Computed values

When hcp niobium [P6_3/mmc] is calculated with LAK, the DOS within ~0.2 eV of E_F is 1.416 states/eV per atom.
When NbNiCo2 intermetallic [P4/mmm] is calculated with PBEsol, the DOS within ~0.2 eV of E_F is 0.677 states/eV per atom, the average v_F is 2.417 10⁵ m/s, the spin polarisation in the vicinity of the Fermi level is -50.10 %, the largest atomic spin magnetic moment is 0.378 μ_B, the direction-averaged ω_p is 3.838 eV and the in-plane Drude plasma frequency is 3.959 eV.
We ran r2SCAN on the silver manganese oxide AgMnO2 [P6_3/mmc] and found that its DOS within ~0.2 eV of E_F is 0.410 states/eV per atom, its spin polarisation in the vicinity of the Fermi level is 100 % and its largest atomic spin magnetic moment is 3.453 μ_B.
We ran PBEsol on LiPtCd2 intermetallic [Fm-3m] and found that its DOS within ~0.2 eV of E_F is 0.316 states/eV per atom, its average v_F is 10.59 10⁵ m/s, its G_VRH is 27.73 GPa, its Hill Young's modulus E_H is 76.21 GPa, its elastic constant C11 is 110.0 GPa and its elastic constant C12 is 96.50 GPa.